Simulation summary

the aqueous species Ba(NO3)(H2O)8⁺ (distorted capped square antiprismatic, singlet, ligand bound by 1 O; ligand, in any protonation state: nitrate) was studied in ωB97M-V/SMD//B3LYP-D4 with no outer waters, where its net atomic charge of barium from intrinsic atomic orbitals equals 1.82 e, its intrinsic atomic orbital (IAO) charge of the NO3 ligand equals -0.89 e, its average IAO charge per water ligand equals 0.01 e and its partial charge on the most positive H atom from intrinsic atomic orbital analysis equals 0.423 e.